Calculations on monoclinic S4Se2VZr2 (Cm) with r²SCAN+D3(BJ) yield a density of states within about 0.2 eV of the Fermi level of 0.338 states/eV per atom, a spin polarisation near the Fermi level of 85.54 % and a largest spin moment on one atom of 1.332 μB. Calculations on trigonal GST-427 with rev-vdW-DF2 yield a volume of 29 Å³ per atom.